First-principles data

Mg3Hg3Se5Te (P3m1) by PET-OMAD-S (machine-learned potential) → E_f -0.68 eV/atom
Sn6SiO8 (F-43m) by LDA (remark: doubtful: it includes the strain energy of another functional's geometry) → E_f -1.80 eV/atom
orthorhombic indium vanadate by GGA-PBEsol → E_f -2.12 eV/atom
SrIn2H2 (P-3m1) by LDA → E_f -0.42 eV/atom
Ti4CN2O (P2/m) by MACE-MPA-0 (machine-learned potential) → E_f -1.81 eV/atom
Mg2HfGe3O10 (Cm) by MACE-MPA-0 (machine-learned potential) → E_f -2.37 eV/atom
B4PAsSb2 (I-42m) by LDA → E_f 0.16 eV/atom
Ba2HfTaO6 (P4/mmm) by HSE (remark: doubtful: it includes the strain energy of another functional's geometry) → E_f -3.17 eV/atom
Ge2Bi2Se5 (R3m) by rev-vdW-DF2 → E_f -0.32 eV/atom
Hf2ZrSe4Te2 (P3m1) by HSE (remark: doubtful: it includes the strain energy of another functional's geometry) → E_f -1.35 eV/atom
Ir2CuZn5 (I4/mmm) by GGA-PBEsol → E_f -0.18 eV/atom
KPtO6I (P312) by WC → E_f -0.81 eV/atom
Na2InScS4 (P-3m1) by LAK → E_f -1.59 eV/atom
Y2Se3 (R-3m) by r2SCAN+D3(BJ) → E_f -2.14 eV/atom
Zr3CoNi2Zn3 (P-62m) by GGA-PBEsol → E_f -0.40 eV/atom
Zn7P (Fm-3m) by GGA-PBEsol → E_f 0.08 eV/atom
LaInO3 (lanthanum indate) (R-3c) by SCAN+rVV10 → E_f -2.87 eV/atom
ZrSi2O6 (P-31m) by OFR2 → E_f -2.98 eV/atom
Ni4GaAl3 (P4/mmm) by LDA → E_f -0.65 eV/atom
Li2Ga2SeTe3 (C2) by HSE → E_f -0.82 eV/atom
Sn5SSe3Te (R3m) by GGA-PBEsol → E_f -0.42 eV/atom
SrCu2SiS3Se (P1) by LDA (remark: doubtful: it includes the strain energy of another functional's geometry) → E_f -0.94 eV/atom
Ta4WRu3 (P4/mmm) by HSE (remark: doubtful: it includes the strain energy of another functional's geometry) → E_f -0.43 eV/atom
La2CuGe (Fm-3m) by GGA-PBEsol → E_f -0.45 eV/atom